DFT results

crystal; symmetry; system; functional; E_vac − EF [eV]
Nb₂Ti₃N₅; I4/mmm; (110) surface, 8.6 Å film; PBE; 2.75